Simulation summary

r2SCAN+rVV10 run on chlorinated α-Al2O3(0001), 5.1 Cl (terminal) and 5.1 OH (bridging) per square nanometre, reaction O-H* + Si2Cl6 → O-Si(SiCl3)Cl2* + HCl (first ligand exchange; SiCl3 = trichlorosilyl), 1.37 nm² cell finished: E_HOMO (slab, vs. vacuum, before reaction) = -8.77 eV, lowest unoccupied energy level of the starting slab with respect to vacuum = -2.81 eV, post-reaction HOMO level of the slab relative to E_vac (any gaseous by-product removed) = -7.89 eV, slab LUMO energy relative to vacuum after the reaction step (any gaseous product removed) = -3.53 eV